First-principles data

Compound  System  Functional  Remark  Result
methylated amorphous SiO2 (a model of SiOCH), with 2.8 Si-CH3 and 1.4 OH per nm², carrying the product of O-H* + MoOCl4 → O-MoOCl3* + HCl  reaction MoOCl3* + H2 → MoHCl3(OH)*, 1.45 nm² cell, gas at 10 Pa  transition-state theory on ωB97M-V//r2SCAN+rVV10  not checked against measurements; one patch of a glass that a learned potential made; the product can fall back, so it assumes a further step that takes 1 s; the reference surface relaxed to a lower form; the slab may have a lower form; with estimated vibrations  log10 of the net rate per site in s⁻¹, ignoring competing reactions (150 °C) -23.9; log10 of the net rate per site in s⁻¹, ignoring competing reactions (250 °C) -18.9; log10 of the net rate per site in s⁻¹, ignoring competing reactions (350 °C) -17.0; log10 of the net rate per site in s⁻¹, ignoring competing reactions (450 °C) -16.2
amorphous HfO2 with 6.7 OH/nm²  reaction HfCl4 → HfCl3* + Cl* at a full inhibitor layer of trimethoxy(propyl)silane (bound by Si(nPr)(OMe)3 + H* → SiC5H13O2* + CH4O; 2.5 per nm²), less one molecule per cell,, cell footprint 1.19 nm², gas pressure set to 10 Pa  transition-state theory on HSE06-D3(BJ)//r2SCAN+rVV10  not checked against measurements; from a constrained structure, not a true saddle; one patch of a glass that a learned potential made; the product can fall back, so it assumes a further step that takes 1 s; with estimated vibrations  log10 of the net rate per site in s⁻¹, ignoring competing reactions (150 °C) -7.6; log10 of the net rate per site in s⁻¹, ignoring competing reactions (250 °C) -6.0; log10 of the net rate per site in s⁻¹, ignoring competing reactions (350 °C) -5.0
amorphous Al2O3 with 7.2 OH/nm²  reaction O-H* + MoO2Cl2 → O-MoO2Cl* + HCl at a full inhibitor layer of (dimethylamino)trimethylsilane (bound by SiMe3(NMe2) + H* → SiC3H9* + C2H7N; 2.7 per nm²), less one molecule per cell,, cell footprint 1.11 nm², gas pressure set to 10 Pa  transition-state theory on rev-vdW-DF2//r2SCAN+rVV10  not checked against measurements; one patch of a glass that a learned potential made; the slab has a lower form; with estimated vibrations  log10 of the net rate per site in s⁻¹, ignoring competing reactions (250 °C) 4.2; log10 of the net rate per site in s⁻¹, ignoring competing reactions (400 °C) 3.9; log10 of the net rate per site in s⁻¹, ignoring competing reactions (550 °C) 3.4
β-Si3N4(0001) surface terminated with 6.0 OH nm⁻² and 6.0 NH nm⁻²  reaction O-H* + MoCl5 → O-MoCl4* + HCl at a full inhibitor layer of (dimethylamino)trimethylsilane (bound by SiMe3(NMe2) + H* → SiC3H9* + C2H7N; 2.0 per nm²), cell footprint 1.50 nm², gas pressure set to 10 Pa  transition-state theory on optB88-vdW//r2SCAN+rVV10  not checked against measurements; from a constrained structure, not a true saddle; the slab has a lower form; with estimated vibrations  log10 of the net rate per site in s⁻¹, ignoring competing reactions (250 °C) -13.6; log10 of the net rate per site in s⁻¹, ignoring competing reactions (400 °C) -10.7; log10 of the net rate per site in s⁻¹, ignoring competing reactions (550 °C) -8.8
bare Ru(0001) surface  reaction Hf(OtBu)4 → Hf(OtBu)3* + OtBu* (Hf(OtBu)4 = tetrakis(tert-butoxo)hafnium) at a full inhibitor layer of butanal (bound by butanal → C4H7O* + ½ H2; 3.8 per nm²), cell footprint 1.57 nm², gas pressure set to 10 Pa  transition-state theory on rev-vdW-DF2//r2SCAN+rVV10  not checked against measurements; the inhibitors move aside, over an unknown barrier; the product can fall back, so it assumes a further step that takes 1 s; with estimated vibrations  log10 of the net rate per site in s⁻¹, ignoring competing reactions (150 °C) -35.2; log10 of the net rate per site in s⁻¹, ignoring competing reactions (250 °C) -29.5; log10 of the net rate per site in s⁻¹, ignoring competing reactions (350 °C) -26.2
bare Mo(110) surface  reaction Mo(PhEt)2 → Mo(PhEt)* + PhEt* (Mo(PhEt)2 = bis(ethylbenzene)molybdenum) at a full inhibitor layer of 3-hexyne (bound by hexyne → C6H9* + ½ H2; 3.3 per nm²), cell footprint 1.54 nm², gas pressure set to 10 Pa  transition-state theory on optB88-vdW//r2SCAN+rVV10  not checked against measurements; a structure isn't fully relaxed; a surface atom is drawn up, over an unknown barrier; from a constrained structure, not a true saddle; its electronic state is in doubt; the final products' energy is unknown; the inhibitors move aside, over an unknown barrier; with estimated vibrations  log10 of the net rate per site in s⁻¹, ignoring competing reactions (150 °C) -92.9; log10 of the net rate per site in s⁻¹, ignoring competing reactions (250 °C) -75.4; log10 of the net rate per site in s⁻¹, ignoring competing reactions (350 °C) -63.4
bare W(110)  reaction HfCl4 → HfCl3* + Cl* at a full inhibitor layer of benzaldehyde (bound by benzaldehyde → C7H5O* + ½ H2; 2.0 per nm²), less one molecule per cell,, 1.48 nm² cell, gas at 10 Pa  transition-state theory on rev-vdW-DF2//r2SCAN+rVV10  not checked against measurements; the product can fall back, so it assumes a further step that takes 1 s; with estimated vibrations  log10 of the net rate per site in s⁻¹, ignoring competing reactions (150 °C) 0.2; log10 of the net rate per site in s⁻¹, ignoring competing reactions (250 °C) 0.3; log10 of the net rate per site in s⁻¹, ignoring competing reactions (350 °C) 0.3